First-principles data

Boltzmann equation in PET-MAD, on a structure that the potential relaxed and DFT didn't gives orthorhombic MgSiN2 [Pna21] (temperature: 300, grain: 1000) a direction-averaged κ_L for 1000 nm grains at room temperature from the phonon BTE with an MLIP of 39.65 W m⁻¹ K⁻¹.